Computed values

Q: What does r2SCAN give for Ag2Zn3F8 (space group #12)?
A: The slope of Eg versus pressure is -35.6 meV/GPa, the calculated band gap volume deformation potential is 2.22 eV, the calculated dE_g^dir/d ln V is 2.22 eV and the incompressibility K is 62.5 GPa.

Task: estimate the r²SCAN+rVV10 result for β-silicon tetrabromide.
Answer: slope of Eg versus pressure -13.7 meV/GPa, calculated band gap volume deformation potential 0.11 eV, calculated dE_g^dir/d ln V 0.06 eV and incompressibility K 8.0 GPa